Computed values

1. CsNi2As2 in C2/m: r2SCAN meta-GGA density 5.72 g/cm³, energy above competing phases -54 meV/atom, cohesive energy 3.62 eV/atom, states at Fermi level 0.32 per eV per atom
2. Co₁₃Ir₂ in P1̄, (112̄)-oriented surface: r2SCAN meta-GGA work function 5.11 eV
3. Zn2PN3 in Cmc21: derived from HSE06, and from the study of doping limits (r2SCAN+rVV10, against HSE06's band edges) span between the two doping limits 3.00 eV
4. AgHg₂InSe₄ in Cm: r2SCAN+rVV10 density 6.93 g/cm³, energy above competing phases 29 meV/atom, cohesive energy 2.61 eV/atom, states at Fermi level 0.01 per eV per atom
5. rhombohedral beta-copper thiocyanate: HSE06 hybrid DFT theoretical band gap 3.40 eV; vs lab value: optical gap = 3.6 eV (β, p-type, absorption edge at 345 nm, diffuse reflectance)
6. Ge₃TeSe₂ in P3m1: r2SCAN+D4 magnetic moment 0.00 μB per atom
7. Rb₂CaBr₄ in I4/mmm: HSE06 hybrid DFT theoretical least direct gap 5.49 eV
8. Hf₃ZrN₂ in C2/m: r2SCAN meta-GGA density 11.55 g/cm³, energy above competing phases 9 meV/atom, cohesive energy 7.13 eV/atom, states at Fermi level 0.76 per eV per atom